Computed values

rock-salt TaC [No. 225], neutral Ta-site vacancy, cell size N_atoms = 32; PBE; electronic density of states near the Fermi level (within about 0.4 eV): 0.311 states/eV per atom
CoNiSi4 [No. 123]; LDA; electronic density of states near the Fermi level (within about 0.4 eV): 0.194 states/eV per atom
WMoSi4 [No. 74], substitutional Mn impurity at the W site, 25% Mn doping; r2SCAN; electronic density of states near the Fermi level (within about 0.4 eV): 0.149 states/eV per atom
Sr4InBi [No. 99]; SCAN (remark: doubtful); electronic density of states near the Fermi level (within about 0.4 eV): 0.700 states/eV per atom